Simulation summary

compound	space group	system	theory	remark	result
hydroxylated (-111) surface of monoclinic HfO₂ with 2.3 terminal and 2.3 bridging OH groups per nm²	-	surface Hf atom (bonded to 6 O, and to O of the adsorbate; 1.5 Å below the adsorbate-free surface's top heavy atom) beside intact adsorbed Hf(MeCp)2Me(OMe), coverage = 0.76/nm2	PBEsol ΔSCF on r²SCAN+rVV10 geometries	its lab check passed, but had no case like this; less sure for a transition metal in a compound	hafnium 4f7/2 core-electron binding energy shift (ΔCEBE) from the same level in the substrate 0.07 eV
Al(CH₃) adsorbed on Ir(111)	-	in-plane cell area 1.03 nm²	rev-vdW-DF2	not checked against measurements; at best metastable in rev-vdW-DF2; a forced packing, past saturation	adsorbate formation energy averaged over the layer, 12.6 nm⁻², with chemical potentials set by Al(s), CH₄(g) and H₂(g) -0.21 eV
reaction Mo(PhMe)2(g) + 7 HCHO(g) → Mo(s) + 7 C2H2(g) + 7 CO(g) + 8 H2(g)	-	-	RPBE//rev-vdW-DF2	this method missed its lab check, putting depositions too far uphill	ΔE_elec of reaction 16.99 eV; ΔG at 200 °C with each gas at 1 bar 5.18 eV; ΔG at 300 °C with each gas at 1 bar 3.14 eV; ΔG at 400 °C with each gas at 1 bar 1.08 eV
individual Ir atom on the (0001) surface of Ru	-	-	transition-state theory on PBEsol with r²SCAN+rVV10's prefactor	the same calculation in r2SCAN+rVV10 missed its lab check on barriers	rate constant k_hop(25 °C) per path, easiest direction 1200 s⁻¹; rate constant k_hop(100 °C) per path, easiest direction 90000 s⁻¹; rate constant k_hop(250 °C) per path, easiest direction 1.2e+07 s⁻¹; rate constant k_hop(400 °C) per path, easiest direction 1.9e+08 s⁻¹
α-cristobalite SiO₂(101) slab with single (Q3) silanols at a coverage of 4.9 nm⁻²	-	surface O atom (bonded to H and Si, and to Ga of the adsorbate; donating an H bond to O; 0.1 Å below the adsorbate-free surface's top heavy atom) beside the adsorbed product of the step O-H* + GaEt3 → O-GaEt2* + C2H6, coverage = 0.61/nm2	PBEsol ΔSCF on r²SCAN+rVV10 geometries	its lab check passed, but had no case like this; the product may have lower forms	O 1s core-electron binding energy (CEBE) from the adsorbate-free substrate's vacuum level on a scale anchored to one measured line 538.97 eV; oxygen 1s core-electron binding energy shift (ΔCEBE) from the same level in the substrate 1.03 eV
Mo3 cluster on H-terminated Si(110) (one H per top Si atom)	-	most stable structure found, including reactions with the surface	r²SCAN+rVV10	this method missed its lab check; it reacts with the surface, and a lower structure may well be missing	−E_form per atom of the adsorbed cluster, relative to isolated adatoms (positive = stable) 0.77 eV; E_form per atom (vs. bulk metal) 2.27 eV; average energy per atom needed to remove all atoms of the cluster from the surface to vacuum as free atoms 3.72 eV
chlorine substituting for oxygen in amorphous InGaZnO₄	-	O site with d(O–Zn) = 1.96 Å and d(O–In) = 2.03, 2.08 Å in the defect-free cell	DD-PBE0	a learned potential made the glass; not checked against measurements; one site in one model; the ion has left its site, so it's more like an interstitial near a neutral vacancy	(+/−) level's depth below the conduction band minimum 0.33 eV
w-AlN	-	Pt incorporated on the Al sublattice (Pt(Al)), off-centre Pt configuration, q = -3, n_def = 1 × 10^20 cm^-3, phonon–electron scattering omitted	HSE06 (partly with r²SCAN force constants) + T-matrix and Boltzmann transport	the same calculation in r2SCAN missed its lab check on dopants that give free carriers; the defect's scattering is probably a little low	mean inverse phonon lifetime at 2 THz from defect-induced force-constant changes alone 1.1 ns⁻¹; mean inverse phonon lifetime at 3 THz from defect-induced force-constant changes alone 7.1 ns⁻¹; mean inverse phonon lifetime at 4 THz from defect-induced force-constant changes alone 54 ns⁻¹; mean inverse phonon lifetime at 6 THz from defect-induced force-constant changes alone 180 ns⁻¹; mean inverse phonon lifetime at 8 THz from defect-induced force-constant changes alone 210 ns⁻¹; mean inverse phonon lifetime at 12 THz from defect-induced force-constant changes alone 190 ns⁻¹
alpha-Ga₂O₃	R-3c, no. 167	interstitial P (Pᵢ)	DFT-HSE06	a lower state may be missing; the host's gap may be too narrow; this method missed its lab check	(3+/+) level relative to the valence band maximum 3.96 eV; (3+/+) level's depth below the conduction band minimum 0.68 eV
fluorinated (-111) facet of m-ZrO₂ (θ_F = 18.0 nm⁻²)	-	-	r²SCAN ΔSCF on r²SCAN+rVV10 geometries	its lab check passed, but had no case like this; the surface is metastable, as it has a lower form; its calibration, in a metal, may not carry over	Zr 3d5/2 core-electron binding energy (CEBE) in the slab interior at ~5 Å depth, referred to vacuum and anchored to one measured line 188.98 eV
hydrolytic Si–N scission by the acid H₃O⁺(aq) in a Si(NH₂)(OH)₂-NHSiH₃ cluster representing silicon nitride	-	extra explicit waters: 3, etchant: 1 M, mechanism: associative	ωB97M-V/SMD//B3LYP-D4	this method missed its lab check; the change with temperature is unreliable; ωB97M-V's Si-N barriers are far below those from measured etch rates	free energy of activation ΔG_act (80 °C, max. rise from reactants or any prior minimum) 21.2 kJ mol⁻¹; log10 of the per-bond transition state theory rate in s⁻¹ at 80 °C in 1 M etchant 9.7; free energy of activation ΔG_act (160 °C, max. rise from reactants or any prior minimum) 39.4 kJ mol⁻¹; log10 of the per-bond transition state theory rate in s⁻¹ at 160 °C in 1 M etchant 8.2
a-Ta₂O₅ with an OH site density of 4.7 sites/nm²	-	reaction O-H* + MoCl5 → O-MoCl4* + HCl at a full inhibitor layer of acetylacetone (enol) (bound by Hacac + OH* → C5H7O2* + H2O; 3.1 per nm²), less one molecule per cell,, A = 1.27 nm² per cell	optB88-vdW//r²SCAN+rVV10	not checked against measurements; one patch of a glass that a learned potential made; the slab has a lower form	ΔE‡ relative to the separated reactants -0.89 eV; reaction barrier from the adsorbed state 0.65 eV; transition-state energy difference between the inhibited and uninhibited surfaces (inhibited − uninhibited, each at its best site) 1.21 eV; reaction energy before product desorption, relative to the separated reactants -1.83 eV; overall reaction energy, separated reactants to separated products -1.42 eV